Simulation summary

According to ωB97M-V/C-PCM//B3LYP-D4, the aqueous reaction of HF with Si(OH)3–NHSi(NH2)3 (a molecular model of silicon nitride) to cleave the Si–N linkage (3 further explicit waters, etchant at 1 mol/L, associative path) (remark: this method missed its lab check; the change with temperature is unreliable; ωB97M-V's Si-N barriers are far below those from measured etch rates) has a log10 k (Eyring, per bond, k in s⁻¹, 80 °C, 1 M etchant) of 6.5.